compound & system & theory & remark & result \\
\hline
a 2-atom Rh cluster on bare TiN(100) & lowest heaped or upright form & r2SCAN+rVV10 & - & closest Rh···Rh contact within the cluster 2.37 Å; shortest adsorbate–N(surface) distance 1.97 Å; total Bader charge of the cluster -0.65 e; net spin magnetization of the cluster by Hirshfeld partitioning 2.2 Bohr magnetons; adhesion energy from a single-point free-cluster reference at the supported geometry (positive if bound) 4.00 eV \\
Rh_2 on α-cristobalite SiO2(101) with 4.9 Cl/nm² & minimum-energy surface-parallel geometry & r2SCAN+rVV10 & the flat form may be barely stable, or a saddle & closest Rh···Rh contact within the cluster 2.39 Å; shortest adsorbate–Cl(surface) distance 2.31 Å; total Bader charge of the cluster 0.04 e; net spin magnetization of the cluster by Hirshfeld partitioning 2.0 Bohr magnetons; adhesion energy from a single-point free-cluster reference at the supported geometry (positive if bound) 1.53 eV \\